GaAs (F-43m, #216), H interstitial at the (111) coherent twin boundary, a rotation twin, charge +1, relative to its lowest site in the bulk on the polar fault's lower-energy side / HSE06 on r2SCAN geometries (VASP) (remark: not checked against measurements; uncertain by about 0.005 eV from the potential step across the fault) / site energy E_site for a position adjacent to 1 As and offset 0.1 Å from the middle of the fault toward the cation-polar face -0.052 eV
ligand-exchange pathway from SiHCl3 + SiH3N(CH3)2 to SiHCl2N(CH3)2 + SiH3Cl in the gas phase / transition-state theory with Eckart tunneling on r2SCAN-D4//ωB97X-D3(BJ) (remark: not checked against measurements; part of the path wasn't followed, so the barrier may be higher) / log₁₀[k∞(100 °C)/(cm³ molec⁻¹ s⁻¹)] -23.6 / log₁₀[k∞(200 °C)/(cm³ molec⁻¹ s⁻¹)] -22.0 / log₁₀[k∞(300 °C)/(cm³ molec⁻¹ s⁻¹)] -20.9 / log₁₀[k∞(400 °C)/(cm³ molec⁻¹ s⁻¹)] -20.1
single W adatom on W(110) under 1.5% biaxial compressive strain / r2SCAN+rVV10 / nearest-neighbor W distance at the saddle point of the minimum-barrier hop 2.39 angstrom / height above the topmost atom of the clean surface at the saddle point of the lowest-barrier hop 1.89 angstrom / Bader charge at the saddle point of the lowest-barrier hop -0.14 e / size of the adatom's Hirshfeld spin moment at the activated state of the easiest hop 0.00 μ_B
Cl-loss channel forming RuCl2⁻ in DEA to gaseous RuCl3 / ωB97M-V//ωB97X-D3(BJ) (remark: not checked against measurements) / minimum energy thermochemically required for the reaction at 0 K -0.45 eV
amorphous In-Ga-Zn oxide (In:Ga:Zn = 2:1:1), O atom (bonded to 1 In and 2 Ga; to 2 In and 2 Ga without the defect; 2.95 Å from the defect) at interstitial H (charge -1; as a hydroxyl; nearest metals In at 2.5 Å, Zn at 2.6 Å, Ga at 2.6 Å, In at 2.6 Å and In at 3.0 Å) / LAK on r2SCAN geometries (remark: such values missed their lab check; a learned potential made the glass; it may ionize in a larger cell; metals trap two of the electrons, and in HSE06 such forms are almost never as stable as charge +1; includes a lasting rearrangement of the glass) / ¹⁷O quadrupole coupling C_Q (eQV_zz/h) 2.85 MHz
sinoite (Si2N2O), carbon dopant on a nitrogen site, charge 0, spin 1/2, about C1 symmetry / r2SCAN on HSE06 geometries / summed spin population Σρ(C) 0.79 electrons / summed spin population Σρ(N) 0.10 electrons / summed spin population Σρ(O) 0.07 electrons / summed spin population Σρ(Si) 0.04 electrons
α-quartz SiO2 (P3221, #154), gallium dopant on a silicon site, charge +1, spin 1, about C1 symmetry, nucleus: O with 2 Si at 1.59 to 1.64 Å, 2.56 Å from the atom with the most spin / DD-PBE0 on HSE06 geometries (remark: HSE06, which gave the structure, may spread the hole too far) / ¹⁷O Fermi contact term -1.02 MHz / anisotropic ¹⁷O hyperfine coupling constant b (A∥ = a + 2b) -3.06 MHz / e²qQ/h for ¹⁷O -5.29 MHz / site spin magnetisation (Voronoi-cell integration) 0.029 electrons
gaseous ZrF4(NCMe)⁺, doublet, rearranged, cation of: (acetonitrile)tetrafluorozirconium / ωB97X-D3(BJ) / zero point energy (ZPE) 1.536 eV
(Ga, Ta)-codoped t-ZrO2 (P42/nmc) with dopants on 12.5% and 12.5% of cation sites, respectively, stress-free, one quasi-random Zr24Ga4Ta4O64 cell / HSE06 on r2SCAN+rVV10 geometries (remark: not checked against measurements) / highest occupied state relative to that of the ferroelectric Pca2_1 phase (anion alignment) -0.13 eV / conduction band minimum relative to that of the polar Pca21 phase (aligned at the anions) -0.02 eV
gas-phase reaction Ru(EtCp)Et(CO)2 → Ru(EtCp)Et(CO) + CO / a collision-limit estimate on r2SCAN-D4//PBE0-D3(BJ) (remark: not checked against measurements) / common logarithm of an upper bound on the high-pressure-limit rate constant in s⁻¹ at 200 °C -1.2 / common logarithm of an upper bound on the high-pressure-limit rate constant in s⁻¹ at 300 °C 2.1 / common logarithm of an upper bound on the high-pressure-limit rate constant in s⁻¹ at 400 °C 4.5
HfF4(100) surface with one added formula unit of HfF4, reaction HfBr2* + 2 F* → HfF2Br2(g) at the added Hf atom (originally bonded to 6 F), 1.52 nm² cell / HSE06-D3(BJ)//r2SCAN+rVV10 (remark: not checked against measurements) / etch product desorption energy 1.68 eV
the gas-phase dissociation MgH(NH2) → MgH + NH2 / PBE0-D3(BJ)//ωB97X-D3(BJ) (remark: not checked against measurements) / D_0 3.40 eV
CpH adsorbed on Ni-terminated δ-Ni2Si(100) (axes b < a < c) / RPBE//rev-vdW-DF2 (remark: the same calculation in rev-vdW-DF2 missed its lab check) / adsorption energy ΔE_ads (exothermic negative) -0.99 eV / formation energy (reference species: CH4(g), H2(g)) 5.51 eV
gaseous W(C2H4)(CO)4⁺, doublet, cation of: tetracarbonyl(ethylene)tungsten / ωB97X-D3(BJ) / Hirshfeld charge on W 0.34 e / Hirshfeld fragment charge q(C2H4) 0.19 e / least positive Hirshfeld partial charge among the CO ligands 0.10 e / maximum Hirshfeld ligand charge q_max(CO) 0.15 e / Hirshfeld spin population on the W atom 0.60 / Hirshfeld spin population on the ethylene ligand 0.02
Os (P63/mmc), free-standing 0.44 nm diameter [2-1-10] nanowire, 3 atoms per repeat / r²SCAN (remark: this method missed its lab check on elements' work functions; magnetic here, unlike the bulk, perhaps spuriously) / work function 4.61 eV
missing oxygen atom in amorphous In-Zn oxide with an In-to-Zn atomic ratio of 5:1, 174-atom sample no. 1 / HSE06 (relaxed in HSE06) + transition-state theory with r2SCAN prefactors (remark: a learned potential made the glass; not checked against measurements) / Arrhenius Ea of defect diffusivity D, charge +2, 100–400 °C 1.19 eV / log10 of the Arrhenius prefactor of the diffusivity in cm²/s for charge +2 between 100 and 400 °C -2.0
a-InGaZnO4 model prepared by cooling at 270 K/ps, In atom (bonded to 6 O; 2.80 Å from the defect) at interstitial H (charge -1; as H on metal; nearest metals Ga at 1.7 Å, Ga at 1.8 Å, Ga at 2.5 Å, In at 2.8 Å and Ga at 3.2 Å) / LAK on r2SCAN geometries (remark: such values missed their lab check, which had only other elements; a learned potential made the glass; usually not the lowest form at this charge; includes a lasting rearrangement of the glass) / ¹¹⁵In quadrupolar coupling constant C_Q 169 MHz
gas-phase reaction SiCl4(AsH3) → SiCl4 + AsH3 / ωB97M-V//PBE0-D3(BJ) (remark: not checked against measurements; a ligand is only loosely held) / bond dissociation enthalpy (BDE) at 298 K 3.1 kJ/mol / Gibbs energy change on reaction at 298 K and 1 bar -23 kJ/mol / Gibbs energy change on reaction at 500 K and 1 bar -44 kJ/mol / Gibbs energy change on reaction at 700 K and 1 bar -67 kJ/mol
TiF4/TiN(100) with mixed N/Ti termination / detailed balance with unit sticking on r2SCAN+rVV10//rev-vdW-DF2 (remark: the same calculation in rev-vdW-DF2 missed its lab check on binding energies) / log10 k_des (s⁻¹) at 200 °C -20.6 / log10 k_des (s⁻¹) at 300 °C -13.9 / log10 k_des (s⁻¹) at 400 °C -9.3
tetragonal (P42/nmc) Hf0.5Zr0.5O2 with Sr on 3.12% of the cation sites and compensating vacancies on 1.56% of the O sites, clamped to the polar phase's (001) plane at +1% biaxial strain, in its own lowest orientation, one quasi-random Zr16Hf15SrO63 cell / r2SCAN+rVV10 (remark: the tetragonal cell is distorted, and is tetragonal only on average) / effective number of nearest neighbors of Sr 6.8 / average bond length of Sr 2.469 angstrom / effective number of nearest neighbors of Hf 6.2 / average bond length of Hf 2.116 angstrom / effective number of nearest neighbors of Zr 6.4 / average bond length of Zr 2.140 angstrom
unsupported 4-cation-layer (011) slab cleaved from ferroelectric o-HfO2 (Pca21), polar axis c, 1×2 cell, with 1 × (O²⁻ added on the positive face and O²⁻ taken off on the negative face) per 74 Å² cell, faces named by its polarization as cut / LDA on r2SCAN+rVV10 geometries (remark: not checked against measurements) / total energy of the corresponding bulk phase relative to the bulk m-phase (P21/c) 48.6 meV per cation
gas-phase reaction Mo(MeCp)(CO)(NO) + HOSiH2OSiH2OH → MoH(OSiH2OSiH2OH)(MeCp)(CO)(NO), second reactant: a molecular model of a pair of neighbouring silanols; surface modeled: silica / PBE0-D3(BJ)//ωB97X-D3(BJ) (remark: not checked against measurements) / ΔrH(298 K) -128.2 kJ/mol
atomic S adsorbed on bare cubic TaN(100), distorted, coverage 0.65 per nm² / r2SCAN+rVV10 (remark: the thin slab distorts; the surface is metastable, as it has a lower form) / shortest bond from adsorbate S to surface Ta 2.17 angstrom
gas-phase reaction Ta(OH) → Ta + OH / CCSD(T)//PBE0-D3(BJ) (remark: not checked against measurements; spin-orbit coupling is treated only roughly; a large T1 diagnostic; the program warned about an electronic state) / bond dissociation enthalpy (BDE) at 298 K 450.0 kJ/mol
gaseous GaMe3, name: trimethylgallium (TMGa) / ωB97M-V//ωB97X-D3(BJ) (remark: not checked against measurements; the ion is at best metastable) / electron affinity E(optimized neutral) − E(optimized anion) -0.20 eV / first VDE of the corresponding monoanion 0.56 eV
breaking of the Si-Ge bond in a cluster model of SiGe, Si(GeH3)F2-GeH3, on reaction with F⁻ in the aqueous phase, 3 further explicit waters, etchant at 1 mol/L, associative path / r2SCAN-D4/SMD//B3LYP-D4 (remark: this method missed its lab check) / G(product complex) − G(separated reactants) at 25 °C -104.6 kJ/mol
gaseous ScH2, name: scandium dihydride / ωB97M-V//ωB97X-D3(BJ) (remark: not checked against measurements) / IE_v 6.85 eV
metal-insulator-metal stack (amorphous Al2O3, Mo(110) electrodes, O excess of 6.2 atoms/nm²), O atom (bonded to 3 Al at 1.73 to 1.95 Å; 3.4 Å into the amorphous Al2O3 from the electrode's outer plane) in a stack / LAK ΔSCF on r2SCAN geometries (remark: atoms' shifts narrowly missed their lab check; one small model of the interface; the stack has a lower, rebuilt form; the shift's zero is unsure by a few tenths of an eV) / O 1s binding energy shift relative to the average in amorphous Al2O3 at 3 to 5.5 Å from the metal -0.43 eV
Ru(0001) (clean surface), reaction Ru(C6H6)(chd) → C12H13Ru* + H* (by C-H scission; Ru(C6H6)(chd) = (benzene)(1,3-cyclohexadiene)ruthenium) at a full inhibitor layer of aniline (bound by aniline → C6H6N* + ½ H2; 1.9 per nm²), 1.57 nm² cell, gas at 10 Pa / transition-state theory on optB88-vdW//r2SCAN+rVV10 (remark: not checked against measurements; a spectator ligand has slipped on or left its metal; an unconfirmed saddle; the top may be a constrained point on the way into the layer; with estimated vibrations) / activation energy of the reaction from the adsorbed state, from the local Arrhenius slope at 250 °C 0.79 eV / base-10 logarithm of the unimolecular rate constant from the adsorbed state in s⁻¹ at 250 °C 5.3 / log10(k_rev/s⁻¹) at 250 °C 11.5 / log10 of the reactive sticking coefficient at 250 °C -3.1
khatyrkite (CuAl2), vanadium dopant on an aluminum site / GGA-PBEsol (remark: not checked against measurements) / defect relaxation volume -4.0 Å³ / on-site magnetic moment of the solute 1.0 μ_B / total magnetization change on defect formation 1.0 μ_B / formation energy sensitivity to equibiaxial tensile strain in the (001) plane, ∂E_form/∂ε 18 meV/% / strain coefficient of the formation energy for uniaxial stress along [100], tension positive 6 meV/%
aqueous cleavage of the Si-Cl bond of Si(OSiH3)2(OH)-Cl (a cluster model of SiO2 with leftover Cl) by HF, 3 further explicit waters, etchant at 1 mol/L, an alternative to the lowest path found, direct path with no adduct / PBE0-D3(BJ)/SMD//B3LYP-D4 (remark: this method missed its lab check) / effective activation Gibbs energy at 25 °C (maximum rise above the lowest preceding minimum, reactants included) 52.0 kJ/mol
single Ni atom on free-standing ML 1H-MoS2 with an in-plane S divacancy, both vacancies in the top face at adjacent sites, where it lands from above / r2SCAN+rVV10 (remark: this method missed its lab check) / h above the central plane of the sheet 1.69 angstrom